Simulation summary

We ran a collision-limit estimate on ωB97M-V//PBE0-D3(BJ) on the gas-phase reaction Zr(SiH3)4 → Zr(SiH3)3 + SiH3 (remark: not checked against measurements) and found that its log10 of an upper bound on the high-pressure rate constant in s⁻¹ at 300 °C is -2.1 and its log10 of an upper bound on the high-pressure rate constant in s⁻¹ at 400 °C is 0.9.
When the gas-phase reaction Ti(NHtBu)(OMe)3 → Ti(OMe)3 + NHtBu is calculated with a collision-limit estimate on r2SCAN-D4//PBE0-D3(BJ) (remark: not checked against measurements), the log10 of an upper bound on the high-pressure rate constant in s⁻¹ at 200 °C is -15.1, the log10 of an upper bound on the high-pressure rate constant in s⁻¹ at 300 °C is -8.8 and the log10 of an upper bound on the high-pressure rate constant in s⁻¹ at 400 °C is -4.4.
When the gas-phase reaction Hf(NH2)(OMe)3 → Hf(OMe)3 + NH2 is calculated with a collision-limit estimate on r2SCAN-D4//PBE0-D3(BJ) (remark: not checked against measurements), the log10 of an upper bound on the high-pressure rate constant in s⁻¹ at 200 °C is -26.6, the log10 of an upper bound on the high-pressure rate constant in s⁻¹ at 300 °C is -18.7 and the log10 of an upper bound on the high-pressure rate constant in s⁻¹ at 400 °C is -13.3.
We ran a collision-limit estimate on CCSD(T)//PBE0-D3(BJ) on the gas-phase reaction TaCl4(Me-amd) → TaCl3(Me-amd) + Cl (Me-amd: N,N'-dimethylacetamidinato) (remark: not checked against measurements) and found that its log10 of an upper bound on the high-pressure rate constant in s⁻¹ at 200 °C is -23.4, its log10 of an upper bound on the high-pressure rate constant in s⁻¹ at 300 °C is -16.3 and its log10 of an upper bound on the high-pressure rate constant in s⁻¹ at 400 °C is -11.3.
We ran a collision-limit estimate on ωB97M-V//PBE0-D3(BJ) on the gas-phase reaction Ga(OAc)3 → Ga(OAc)2 + OAc (remark: not checked against measurements) and found that its log10 of an upper bound on the high-pressure rate constant in s⁻¹ at 200 °C is -29.3, its log10 of an upper bound on the high-pressure rate constant in s⁻¹ at 300 °C is -20.6 and its log10 of an upper bound on the high-pressure rate constant in s⁻¹ at 400 °C is -14.4.
We ran a collision-limit estimate on CCSD(T)//PBE0-D3(BJ) on the gas-phase reaction [InMe2(OAc)]2 → 2 InMe2(OAc) (remark: not checked against measurements) and found that its log10 of an upper bound on the high-pressure rate constant in s⁻¹ at 200 °C is 9.7, its log10 of an upper bound on the high-pressure rate constant in s⁻¹ at 300 °C is 11.5 and its log10 of an upper bound on the high-pressure rate constant in s⁻¹ at 400 °C is 12.7.
When the gas-phase reaction Ti(NMe2)(OMe)3 → Ti(OMe)3 + NMe2 is calculated with a collision-limit estimate on ωB97M-V//PBE0-D3(BJ) (remark: not checked against measurements; unsure, as CCSD(T) disagrees), the log10 of an upper bound on the high-pressure rate constant in s⁻¹ at 200 °C is -10.3, the log10 of an upper bound on the high-pressure rate constant in s⁻¹ at 300 °C is -5.0 and the log10 of an upper bound on the high-pressure rate constant in s⁻¹ at 400 °C is -1.3.
We ran a collision-limit estimate on r2SCAN-D4//PBE0-D3(BJ) on the gas-phase reaction LaCp2(SH) → LaCp2 + SH (remark: not checked against measurements) and found that its log10 of an upper bound on the high-pressure rate constant in s⁻¹ at 200 °C is -24.8, its log10 of an upper bound on the high-pressure rate constant in s⁻¹ at 300 °C is -17.4 and its log10 of an upper bound on the high-pressure rate constant in s⁻¹ at 400 °C is -12.2.
We ran a collision-limit estimate on ωB97M-V//PBE0-D3(BJ) on the gas-phase reaction Sn(OAc)2 → Sn(OAc) + OAc (remark: not checked against measurements) and found that its log10 of an upper bound on the high-pressure rate constant in s⁻¹ at 200 °C is -26.6, its log10 of an upper bound on the high-pressure rate constant in s⁻¹ at 300 °C is -18.6 and its log10 of an upper bound on the high-pressure rate constant in s⁻¹ at 400 °C is -13.0.
When the gas-phase reaction ZnCl2(NH3) → ZnCl2 + NH3 is calculated with a collision-limit estimate on CCSD(T)//PBE0-D3(BJ) (remark: not checked against measurements), the log10 of an upper bound on the high-pressure rate constant in s⁻¹ at 300 °C is 7.7.
When the gas-phase reaction Pt(PF3)2 → Pt(PF3) + PF3 is calculated with a collision-limit estimate on r2SCAN-D4//PBE0-D3(BJ) (remark: not checked against measurements), the log10 of an upper bound on the high-pressure rate constant in s⁻¹ at 200 °C is -3.9 and the log10 of an upper bound on the high-pressure rate constant in s⁻¹ at 300 °C is -0.1.
We ran a collision-limit estimate on r2SCAN-D4//PBE0-D3(BJ) on the gas-phase reaction Ti(SiMe3)(OMe)3 → Ti(OMe)3 + SiMe3 (remark: not checked against measurements) and found that its log10 of an upper bound on the high-pressure rate constant in s⁻¹ at 200 °C is -1.8, its log10 of an upper bound on the high-pressure rate constant in s⁻¹ at 300 °C is 2.0 and its log10 of an upper bound on the high-pressure rate constant in s⁻¹ at 400 °C is 4.7.
When the gas-phase reaction VMe4 → VMe3 + Me is calculated with a collision-limit estimate on ωB97M(2)//PBE0-D3(BJ) (remark: not checked against measurements), the log10 of an upper bound on the high-pressure rate constant in s⁻¹ at 400 °C is 0.0.
When the gas-phase reaction Ru(CO)4(PMe3) → Ru(CO)4 + PMe3 is calculated with a collision-limit estimate on ωB97M-V//PBE0-D3(BJ) (remark: not checked against measurements), the log10 of an upper bound on the high-pressure rate constant in s⁻¹ at 200 °C is -0.7.
When the gas-phase reaction Fe(C5Me5)2 → Fe(C5Me5) + C5Me5 is calculated with a collision-limit estimate on r2SCAN-D4//PBE0-D3(BJ) (remark: not checked against measurements; the functionals disagree widely), the log10 of an upper bound on the high-pressure rate constant in s⁻¹ at 200 °C is -26.4, the log10 of an upper bound on the high-pressure rate constant in s⁻¹ at 300 °C is -17.7 and the log10 of an upper bound on the high-pressure rate constant in s⁻¹ at 400 °C is -11.7.
When the gas-phase reaction Ca(C5Me5)2 → Ca(C5Me5) + C5Me5 is calculated with a collision-limit estimate on ωB97M(2)//PBE0-D3(BJ) (remark: not checked against measurements), the log10 of an upper bound on the high-pressure rate constant in s⁻¹ at 200 °C is -18.9, the log10 of an upper bound on the high-pressure rate constant in s⁻¹ at 300 °C is -12.3 and the log10 of an upper bound on the high-pressure rate constant in s⁻¹ at 400 °C is -7.6.
When the gas-phase reaction CuCp(CNMe) → CuCp + CNMe (CNMe: methyl isocyanide) is calculated with a collision-limit estimate on r2SCAN-D4//PBE0-D3(BJ) (remark: not checked against measurements), the log10 of an upper bound on the high-pressure rate constant in s⁻¹ at 200 °C is -11.7, the log10 of an upper bound on the high-pressure rate constant in s⁻¹ at 300 °C is -6.5 and the log10 of an upper bound on the high-pressure rate constant in s⁻¹ at 400 °C is -2.9.
When the gas-phase reaction Cu(OEt) → Cu + OEt is calculated with a collision-limit estimate on CCSD(T)//PBE0-D3(BJ) (remark: not checked against measurements; the program warned about an electronic state), the log10 of an upper bound on the high-pressure rate constant in s⁻¹ at 200 °C is -12.9, the log10 of an upper bound on the high-pressure rate constant in s⁻¹ at 300 °C is -7.8 and the log10 of an upper bound on the high-pressure rate constant in s⁻¹ at 400 °C is -4.2.
We ran a collision-limit estimate on ωB97M-V//PBE0-D3(BJ) on the gas-phase reaction Hf(iPr)(OMe)3 → Hf(OMe)3 + iPr (remark: not checked against measurements) and found that its log10 of an upper bound on the high-pressure rate constant in s⁻¹ at 200 °C is -11.1, its log10 of an upper bound on the high-pressure rate constant in s⁻¹ at 300 °C is -5.6 and its log10 of an upper bound on the high-pressure rate constant in s⁻¹ at 400 °C is -1.8.
When the gas-phase reaction Cu(nacnac)(PF3) → Cu(nacnac) + PF3 (nacnac: N,N'-dimethyl-2,4-pentanediiminato) is calculated with a collision-limit estimate on r2SCAN-D4//PBE0-D3(BJ) (remark: not checked against measurements), the log10 of an upper bound on the high-pressure rate constant in s⁻¹ at 200 °C is 1.5.
We ran a collision-limit estimate on ωB97M-V//PBE0-D3(BJ) on the gas-phase reaction [Zr(vinyl)4]2 → 2 Zr(vinyl)4 (remark: not checked against measurements) and found that its log10 of an upper bound on the high-pressure rate constant in s⁻¹ at 200 °C is 12.5.